1. CrNi5C2N2 (Cm), at 1.5 GPa: PBEsol DOS within ~0.2 eV of E_F 0.562 states/eV per atom
2. Hg2AlBi5 (Cm): PBEsol DOS within ~0.2 eV of E_F 0.425 states/eV per atom
3. PdAu4 (Immm): WC DOS within ~0.2 eV of E_F 0.317 states/eV per atom
4. orthorhombic Cd2PtSn (Cmc21, No. 36): r²SCAN DOS within ~0.2 eV of E_F 0.332 states/eV per atom